LaSnO [P4/nmm] by r2SCAN => net moment 0.00 μB per atom
NbTi2O6 [P42/mnm] by r2SCAN => net moment 0.11 μB per atom
ZnSrBa [P4/nmm] by r2SCAN+rVV10 => net moment 0.00 μB per atom
Ga3ZnY4 [Imm2] by r2SCAN => net moment 0.11 μB per atom
InLuO3 [P63cm] by PBE0 => net moment 0.00 μB per atom
TlSeS2 [P1] by r2SCAN+rVV10 => net moment 0.00 μB per atom
Hg5O2F5 [P-1] by r2SCAN+rVV10 => net moment 0.00 μB per atom
La4Ge2Bi [I-42d] by r2SCAN (remark: the magnetic order is undecided) => net moment 0.10 μB per atom
Cd3In2Se6 [R3] by r2SCAN+rVV10 => net moment 0.00 μB per atom
HoNiSb2 [P4/nmm] by r2SCAN (remark: 4f moments left out) => net moment 0.00 μB per atom
NaPt5Be4 [P4/mmm] by r2SCAN => net moment 0.00 μB per atom
Rh2Mn2MgO8 [Imm2] by r2SCAN+U (remark: the magnetic order is undecided) => net moment 0.00 μB per atom
InIr2Y2 [P4/mbm] by r2SCAN => net moment 0.00 μB per atom
black dioptase (copper(II) metasilicate) [R-3] by r2SCAN+U => net moment 0.00 μB per atom
copper(II) metavanadate (CuV2O6) [P-1] by r2SCAN+U (remark: the magnetic order is undecided) => net moment 0.11 μB per atom
antiperovskite InNi3N by r2SCAN => net moment 0.00 μB per atom
Zn(C2H5N5)(CO3) [Pna21] by r2SCAN+rVV10 => net moment 0.00 μB per atom
La2CaSb2 [I4/mmm] by r2SCAN+rVV10 => net moment 0.00 μB per atom
ScSrIO6 [P-31c] by r2SCAN => net moment 0.00 μB per atom
Ba2Sr2CaTi5O15 [Pm] by HSE06 => net moment 0.00 μB per atom
Ga2HgSe3 [C2/m] by r2SCAN => net moment 0.00 μB per atom
Sb2P3Te9 [P21/c] by r2SCAN+rVV10 => net moment 0.00 μB per atom
Ni2BiBP2O10 [P21/m] by r2SCAN+U => net moment 0.00 μB per atom
IrNiB [Fdd2] by r2SCAN (remark: the magnetic order is undecided) => net moment 0.12 μB per atom
As2TeSe2 [C2/m] by r2SCAN+rVV10 => net moment 0.00 μB per atom
LaBiMn4O12 [P-31m] by r2SCAN+U => net moment 0.00 μB per atom
Er7Ni2Te2 [Imm2] by r2SCAN+rVV10 (remark: 4f moments left out) => net moment 0.00 μB per atom
iron(II) sulphate (FeSO4) [Pnma] by r2SCAN+U => net moment 0.00 μB per atom
PtGeS [Pca21] by HSE06 => net moment 0.00 μB per atom
NiAs-type beryllium telluride [P63/mmc] by r2SCAN => net moment 0.00 μB per atom
zincblende GeSi by r2SCAN+rVV10 => net moment 0.00 μB per atom
Cr4O9P2 [P21/c] by r2SCAN+U => net moment 0.00 μB per atom